InGaZnO4 (amorphous), O atom (bonded to 1 In and 2 Ga; to 2 In and 2 Ga without the defect; 2.82 Å from the defect) at an O vacancy holding one H (charge -1; as H on metal; the missing O was bonded to 3 In and 1 Zn; nearest metals Zn at 1.6 Å, In at 2.0 Å, In at 2.3 Å, In at 2.5 Å and Ga at 3.6 Å) by HSE06 on r2SCAN geometries (remark: such values missed their lab check; a learned potential made the glass; metals trap two of the electrons, and in HSE06 such forms are almost never as stable as charge +1) → quadrupole coupling C_Q of ¹⁷O -3.57 MHz